Computed values

With LDA, we obtain for a sheet of ScSbSe2Te [R3m] (3 layers) an energy of cleavage of 0.43 J/m².

Calculations on a two-dimensional (2D) nanosheet of In₆Se₃Te₂S [#8] (2 layers) with PET-OMat-S (machine-learned potential) (remark: doubtful: it includes the strain energy of another functional's geometry) yield an energy of cleavage of -0.05 J/m².